Simulation summary

Task: estimate the PBEsol result for the barium aluminum zirconium oxide BaAl₂ZrO₆ in P4/mmm (remark: without LO-TO splitting).
Answer: highest-frequency Γ mode without LO–TO splitting 856 cm^-1

Q: What does PBE give for Ga₅NSb₄ in Imm2?
A: The calculated Eg is 0.0 eV.